Simulation summary

S substituting for Ni at the Σ9 (221)[1-10] symmetric tilt grain boundary in CsCl-type NiAl, one solute atom per 0.74 nm² by RPBE (remark: not checked against measurements) -> solute binding energy at the most stable site relative to a substitutional site in bulk NiAl, negative if bound -1.03 eV